First-principles data

| Formula | Symmetry | Case | Theory | Remark | Result |
|---|---|---|---|---|---|
| cubic Al4AsP3 | No. 215 | - | LDA | - | orientationally averaged effective hole mass (harmonic average) 0.313 m₀; Voigt–Reuss–Hill shear modulus 45.65 GPa; Hill Young's modulus E_H 116.5 GPa; elastic stiffness constant C11 127.6 GPa; elastic stiffness constant C12 65.98 GPa |
| Ru4GeSi3 | R3 | -2% biaxial strain in the (0001) plane | PBEsol | without LO-TO splitting | ω_max(Γ) 456 1/cm |